Calculated properties

crystal & symmetry & system & functional & remark & result \\
\hline
(112)-oriented SrMnF$_{4}$ surface & I4$_{1}$/a & F termination above 2 F & r2SCAN+U & - & filled surface states above valence top 0.39 eV; tensile surface stress averaged over directions 1.1 N/m \\
(100)-oriented α-Ca$_{3}$Al$_{2}$N$_{4}$ surface & - & Ca termination above N & r2SCAN & - & filled surface states above valence top 0.35 eV; empty surface states below conduction bottom 0.80 eV; tensile surface stress averaged over directions 1.6 N/m \\
(010)-oriented Sr$_{3}$IrO$_{6}$ surface & P2$_{1}$/c & O termination above O and SrO & r2SCAN & - & filled surface states above valence top 0.23 eV; tensile surface stress averaged over directions 0.0 N/m \\
(100)-oriented BiMnGeO$_{5}$ surface & C2/c & O termination above O and BiMnGeO & r2SCAN+U & - & filled surface states above valence top 0.15 eV; empty surface states below conduction bottom 0.19 eV; tensile surface stress averaged over directions 2.9 N/m \\
(10$\bar{1}$1)-oriented ordered Ga$_{0.5}$Al$_{1.5}$O$_{3}$ surface & R$\bar{3}$ & AlO termination above O and AlO & r2SCAN & - & filled surface states above valence top 0.38 eV; empty surface states below conduction bottom 1.22 eV; tensile surface stress averaged over directions -0.4 N/m \\
MgB2O4 & C2/c & (40-1) surface, ending in O over BO & r2SCAN & - & filled surface states above valence top 0.56 eV; empty surface states below conduction bottom 1.42 eV; tensile surface stress averaged over directions 0.2 N/m \\
(100)-oriented CrGeSbO$_{6}$ surface & P4$_{2}$nm & 3 O termination above CrGeSb & r2SCAN+U & - & filled surface states above valence top 0.45 eV; empty surface states below conduction bottom 0.12 eV; tensile surface stress averaged over directions 1.7 N/m \\
(101)-oriented ordered AlSb$_{0.5}$As$_{0.5}$ surface & I$\bar{4}$2d & half a plane of Al termination above As & r2SCAN+rVV10 & - & filled surface states above valence top 0.25 eV; empty surface states below conduction bottom 0.53 eV; tensile surface stress averaged over directions 2.0 N/m \\
(100)-oriented Ag$_{2}$CdGeS$_{4}$ surface & Pna2$_{1}$ & AgCdS$_{2}$ termination above GeS & r2SCAN & - & filled surface states above valence top 0.12 eV; tensile surface stress averaged over directions 0.3 N/m \\
(100)-oriented Fe$_{2}$TiO$_{5}$ surface & Cmcm & half a plane of Fe$_{2}$TiO$_{5}$ termination above Fe$_{2}$TiO$_{5}$ & r2SCAN+U & - & filled surface states above valence top 0.14 eV; empty surface states below conduction bottom 0.22 eV; tensile surface stress averaged over directions 2.3 N/m \\
(0001)-oriented BiCoSeO$_{6}$ surface & P$\bar{3}$1c & half a plane of Bi termination above 3 O & r2SCAN+U & - & filled surface states above valence top 0.11 eV; tensile surface stress averaged over directions -0.1 N/m \\
(10$\bar{1}$1)-oriented WTeO$_{6}$ surface & R$\bar{3}$ & half a plane of Te termination above O & r2SCAN & - & filled surface states above valence top 0.87 eV; tensile surface stress averaged over directions -1.3 N/m \\
(100)-oriented BaMnAsF surface & P4/nmm & BaMnAsF termination above BaMnAsF & r2SCAN & - & filled surface states above valence top 0.12 eV; empty surface states below conduction bottom 0.11 eV; tensile surface stress averaged over directions -0.2 N/m \\
BaAl2Si3O4N4 & Cmc21 & (130) surface, ending in AlON2 over Si & r2SCAN & - & filled surface states above valence top 0.14 eV; empty surface states below conduction bottom 0.74 eV; tensile surface stress averaged over directions 0.1 N/m \\
(010)-oriented SbPO$_{4}$ surface & P2$_{1}$/m & O termination above SbPO$_{2}$ & r2SCAN+rVV10 & - & filled surface states above valence top 0.17 eV; empty surface states below conduction bottom 0.15 eV; tensile surface stress averaged over directions 0.8 N/m \\
(101)-oriented scheelite-type ThGeO$_{4}$ surface & - & O termination above Ge & r2SCAN & - & filled surface states above valence top 0.54 eV; tensile surface stress averaged over directions -1.3 N/m \\
(100)-oriented C$_{2}$H$_{6}$K$_{3}$O$_{8}$P surface & P$\bar{1}$ & H termination above half a plane of O and K & r2SCAN+rVV10 & - & filled surface states above valence top 0.23 eV; tensile surface stress averaged over directions 0.3 N/m \\
CaAg2(CO3)2 & R-3 & (01-15) surface, ending in O over O and O & r2SCAN & - & filled surface states above valence top 0.39 eV; tensile surface stress averaged over directions 1.1 N/m \\
C4H3KN2O4 & C2/c & (010) surface, ending in O over C & r2SCAN+rVV10 & - & filled surface states above valence top 0.30 eV; tensile surface stress averaged over directions -0.3 N/m \\
SrAs2O6 & P-31m & (10-11) surface, ending in 2 O over As & r2SCAN & - & filled surface states above valence top 0.75 eV; tensile surface stress averaged over directions 1.1 N/m \\
(100)-oriented B$_{2}$SeS$_{2}$ surface & I4$_{1}$md & B (out of BS) termination above S (out of BS) and B$_{2}$Se$_{2}$S$_{2}$ & r2SCAN & - & filled surface states above valence top 0.71 eV; empty surface states below conduction bottom 0.70 eV; tensile surface stress averaged over directions -2.0 N/m \\
(111)-oriented BaCuO$_{2}$ surface & Cmcm & half a plane of Cu termination above O & r2SCAN & - & filled surface states above valence top 0.16 eV; empty surface states below conduction bottom 0.28 eV; tensile surface stress averaged over directions 0.4 N/m \\
(010)-oriented BaMoO$_{4}$ surface & C2/m & 2 O (out of MoO$_{2}$) termination above Mo (out of MoO$_{2}$) and Ba & r2SCAN & - & filled surface states above valence top 0.29 eV; tensile surface stress averaged over directions 0.3 N/m \\
(101)-oriented olivine-type NaYGeO$_{4}$ surface & - & half a plane of Na termination above 3 O & r2SCAN & - & filled surface states above valence top 0.45 eV; empty surface states below conduction bottom 0.35 eV; tensile surface stress averaged over directions 0.2 N/m \\
Ca$_{2}$MnAl$_{2}$Si$_{3}$O$_{12}$(OH) & P2$_{1}$/m & (10$\bar{1}$) surface plane, half a plane of Al termination above O & r2SCAN+U & - & filled surface states above valence top 0.34 eV; empty surface states below conduction bottom 0.11 eV; tensile surface stress averaged over directions -0.4 N/m \\
Cs2S2O6 & P63mc & (11-20) surface, ending in O over CsSO & r2SCAN & - & filled surface states above valence top 0.28 eV; tensile surface stress averaged over directions 0.0 N/m \\
Lu6Ge4O17 & P2/c & (10-2) surface, ending in O over half a plane of O and Lu & r2SCAN & - & filled surface states above valence top 0.15 eV; tensile surface stress averaged over directions 1.0 N/m \\
(101)-oriented Sr$_{4}$Bi$_{2}$O surface & I4/mmm & half a plane of SrO termination above Sr & r2SCAN+rVV10 & - & filled surface states above valence top 0.15 eV; empty surface states below conduction bottom 0.22 eV; tensile surface stress averaged over directions 0.0 N/m \\
(11$\bar{3}$)-oriented NaNd$_{2}$OsO$_{6}$ surface & P2$_{1}$/c & O termination above 2 O & r2SCAN & 4f levels left out & filled surface states above valence top 0.57 eV; empty surface states below conduction bottom 0.14 eV; tensile surface stress averaged over directions 0.4 N/m \\
(10$\bar{1}$4)-oriented LiBiF$_{6}$ surface & R$\bar{3}$ & half a plane of F termination above half a plane of F and LiBiF$_{2}$ & r2SCAN & - & filled surface states above valence top 0.63 eV; tensile surface stress averaged over directions 0.2 N/m \\
(0001)-oriented ordered Ba$_{0.5}$Ca$_{0.5}$Fe$_{2}$O$_{4}$ surface & P$\bar{3}$1m & half a plane of Ca termination above 3 O & r2SCAN+U & - & filled surface states above valence top 0.15 eV; empty surface states below conduction bottom 0.32 eV; tensile surface stress averaged over directions -1.0 N/m \\
(110)-oriented SrTe$_{3}$O$_{8}$ surface & P4$_{2}$/m & half a plane of Sr termination above O & r2SCAN & - & filled surface states above valence top 0.12 eV; empty surface states below conduction bottom 0.15 eV; tensile surface stress averaged over directions 0.3 N/m \\